DFT-r2SCAN run on PtCuAu2 [P4mm, tetragonal] finished: interband imaginary permittivity ε″ at 0.5 eV = 36, interband imaginary permittivity ε″ at 0.75 eV = 34, interband imaginary permittivity ε″ at 1 eV = 27, interband imaginary permittivity ε″ at 1.25 eV = 28, interband imaginary permittivity ε″ at 1.5 eV = 21, interband imaginary permittivity ε″ at 2 eV = 15
DFT-r2SCAN run on VMnRu2 [Fm-3m, cubic] finished: interband imaginary permittivity ε″ at 0.5 eV = 89, interband imaginary permittivity ε″ at 0.75 eV = 37, interband imaginary permittivity ε″ at 1 eV = 33, interband imaginary permittivity ε″ at 1.25 eV = 37, interband imaginary permittivity ε″ at 1.5 eV = 41, interband imaginary permittivity ε″ at 2 eV = 41
DFT-r2SCAN run on In5Al [I4/mcm] finished: interband imaginary permittivity ε″ at 0.5 eV = 165, interband imaginary permittivity ε″ at 0.75 eV = 119, interband imaginary permittivity ε″ at 1 eV = 85, interband imaginary permittivity ε″ at 1.25 eV = 60, interband imaginary permittivity ε″ at 1.5 eV = 40, interband imaginary permittivity ε″ at 2 eV = 20
DFT-r2SCAN run on Ir2ZnIn [P4/mmm, tetragonal] finished: interband imaginary permittivity ε″ at 3 eV = 12, interband imaginary permittivity ε″ at 5 eV = 5.2
DFT-r2SCAN run on ScAg2Au [Pmmn, orthorhombic] finished: interband imaginary permittivity ε″ at 3 eV = 9.3, interband imaginary permittivity ε″ at 5 eV = 6.5
DFT-r2SCAN run on La2Al [Pnma, orthorhombic] finished: interband imaginary permittivity ε″ at 3 eV = 11, interband imaginary permittivity ε″ at 5 eV = 5.1
DFT-r2SCAN run on La3Ni2PdSn3 [P-62m] finished: interband imaginary permittivity ε″ at 3 eV = 15, interband imaginary permittivity ε″ at 5 eV = 8.1
DFT-r2SCAN run on Y2TiPt2In3 [Amm2] finished: interband imaginary permittivity ε″ at 0.5 eV = 38, interband imaginary permittivity ε″ at 0.75 eV = 40, interband imaginary permittivity ε″ at 1 eV = 45, interband imaginary permittivity ε″ at 1.25 eV = 37, interband imaginary permittivity ε″ at 1.5 eV = 32, interband imaginary permittivity ε″ at 2 eV = 27
DFT-r2SCAN run on YMgNi [Pmma, orthorhombic] finished: interband imaginary permittivity ε″ at 3 eV = 10, interband imaginary permittivity ε″ at 5 eV = 3.9
DFT-r2SCAN run on ScRh2Sb2 [Pmmn, orthorhombic] finished: interband imaginary permittivity ε″ at 0.5 eV = 33, interband imaginary permittivity ε″ at 0.75 eV = 34, interband imaginary permittivity ε″ at 1 eV = 26, interband imaginary permittivity ε″ at 1.25 eV = 20, interband imaginary permittivity ε″ at 1.5 eV = 22, interband imaginary permittivity ε″ at 2 eV = 18
DFT-r2SCAN run on Sc2SiSb [Cmcm, orthorhombic] finished: interband imaginary permittivity ε″ at 0.5 eV = 37, interband imaginary permittivity ε″ at 0.75 eV = 27, interband imaginary permittivity ε″ at 1 eV = 25, interband imaginary permittivity ε″ at 1.25 eV = 18, interband imaginary permittivity ε″ at 1.5 eV = 15, interband imaginary permittivity ε″ at 2 eV = 16
DFT-r2SCAN run on NiGa4 [Im-3m, cubic] finished: interband imaginary permittivity ε″ at 0.5 eV = 53, interband imaginary permittivity ε″ at 0.75 eV = 41, interband imaginary permittivity ε″ at 1 eV = 22, interband imaginary permittivity ε″ at 1.25 eV = 17, interband imaginary permittivity ε″ at 1.5 eV = 14, interband imaginary permittivity ε″ at 2 eV = 20